[r²SCAN+D3(BJ)] hexagonal Sc4SnBiN2 (space group P-6m2), carbon atom occupying a nitrogen lattice site (C_{N}), 1 out of 8: density of electronic states g(E) within roughly 0.4 eV on either side of the Fermi level = 0.418 states/eV per atom
[HISS] SrYGa4 (space group I-4m2), La substituting for Sr, 1 in 5: density of electronic states g(E) within roughly 0.4 eV on either side of the Fermi level = 0.419 states/eV per atom
[TM] tetragonal Rb2PdF5 (space group P4/mmm), neutral fluorine-site vacancy (V_{F}) (6-fold site), 32-atom supercell: density of electronic states g(E) within roughly 0.4 eV on either side of the Fermi level = 0.094 states/eV per atom
[DFT-PBEsol] triclinic Ag3Br2Cl2 (space group P-1), sulfur atom occupying a bromine lattice site (S_{Br}), 1 out of 10: density of electronic states g(E) within roughly 0.4 eV on either side of the Fermi level = 0.438 states/eV per atom
[DFT-PBEsol] tetragonal Sr2Pd4P3 (space group I-4m2), tellurium atom occupying a phosphorus lattice site (Te_{P}) (4-fold site), 1 out of 15: density of electronic states g(E) within roughly 0.4 eV on either side of the Fermi level = 0.411 states/eV per atom
[DFT (r2SCAN)] trigonal Ba7Al13 (space group P-3m1), lanthanum atom occupying a barium lattice site (La_{Ba}) (site 2 of 4), 1 out of 14: density of electronic states g(E) within roughly 0.4 eV on either side of the Fermi level = 0.442 states/eV per atom
[DFT (r2SCAN)] L12 VRh3, molybdenum atom occupying a rhodium lattice site (Mo_{Rh}), 1 out of 24: density of electronic states g(E) within roughly 0.4 eV on either side of the Fermi level = 0.715 states/eV per atom
[DFT (r2SCAN)] triclinic In12C2P3N (space group P1): density of electronic states g(E) within roughly 0.4 eV on either side of the Fermi level = 0.245 states/eV per atom, mixing energy relative to In6CN2 and In6CP2 in the C2/m structure = 15.80 meV/atom
[SG4] damiaoite (PtIn2), hafnium atom occupying an indium lattice site (Hf_{In}), 1 out of 16: density of electronic states g(E) within roughly 0.4 eV on either side of the Fermi level = 0.452 states/eV per atom
[DFT-PBEsol] V2GaC MAX phase, manganese atom occupying a vanadium lattice site (Mn_{V}), 1 out of 16: density of electronic states g(E) within roughly 0.4 eV on either side of the Fermi level = 0.594 states/eV per atom, spin polarization P close to the Fermi level = 1.88 %, total magnetic moment per cell = 1.011 μ_B, maximum local spin moment = 0.798 μ_B
[DFT-PBEsol] orthorhombic La3Rh2Ag2Ge4 (space group Immm) (remark: doubtful: it relaxed to a cell whose proportions differ from the given one's by over 8%): density of electronic states g(E) within roughly 0.4 eV on either side of the Fermi level = 0.605 states/eV per atom
[DFT-PBEsol] orthorhombic CaMg4Rh (space group Pmma), neutral magnesium antisite on the rhodium site (Mg_{Rh}), 24-atom supercell: density of electronic states g(E) within roughly 0.4 eV on either side of the Fermi level = 0.557 states/eV per atom